Crystal & Symmetry & Method & Remark & m$_{e}$* [m₀] \\
\hline
K2CdPbO4 & P2/m & r2SCAN meta-GGA & - & 0.37 \\
LiAl$_{2}$NbO$_{6}$ & R3 & TASK & doubtful & 2.88 \\
FeLiO$_{6}$Zr$_{2}$ & R3, No. 146 & vdW-DF-cx+U & doubtful & 4.25 \\
AlGaAs$_{2}$O$_{8}$ & I-4m2 & HLE17 & - & 0.30 \\
ScGe$_{2}$SbSe$_{2}$S$_{3}$ & Cm & HSE12+SOC & - & 0.39 \\
LiBeP & R-3m & r2SCAN meta-GGA & - & 0.32 \\
LiCaAs & P-6m2 & DFT (PBEsol) & doubtful: the gap is so narrow that the bands may be inverted & 0.59 \\
ZnAgAsO$_{4}$ & Cmcm & r2SCAN meta-GGA & - & 0.29 \\
SrPbSb$_{2}$O$_{4}$Cl$_{2}$ & Amm2 & DFT (PBEsol) & - & 0.60 \\
SrAg$_{2}$SiS$_{4}$ & I222 & MGGAC & doubtful & 0.55 \\
Ga6SbAs5 & Cm & HSE06 hybrid DFT & doubtful & 0.18 \\
Sc$_{4}$O$_{4}$IBr$_{3}$ & Cm & r2SCAN+D3(BJ)-ATM & - & 2.57 \\